Calculated properties

- V2Au3P3 (C2/m): r2SCAN+rVV10 V/N 15 Å³ per atom
- beta-elemental tin (I4<sub>1</sub>/amd, No. 141): r2SCAN+rVV10 total magnetic moment per atom 0.0 Bohr magnetons per atom